DFT results

* a free-standing (111) film of 5 cation layers cut from monoclinic (P21/c) HfO2, with 1 H2O taken up on each face per 49 Å² cell: r2SCAN+rVV10 (remark: not checked against measurements) spacing between cation layers 1 and 2 (counted from the surface, mean of both faces) 2.816 Å, spacing between cation layers 2 and 3 (counted from the surface, mean of both faces) 2.818 Å
* m-ZrO2 (011) slab in vacuum (P21/c, 8 cation layers), NH substituted for O on both faces, 3 per face per 38 Å² cell: r2SCAN+rVV10 (remark: not checked against measurements) spacing between cation layers 1 and 2 (counted from the surface, mean of both faces) 1.376 Å, spacing between cation layers 2 and 3 (counted from the surface, mean of both faces) 2.178 Å, spacing between cation layers 3 and 4 (counted from the surface, mean of both faces) 1.545 Å, spacing between cation layers 4 and 5 (counted from the surface, mean of both faces) 2.153 Å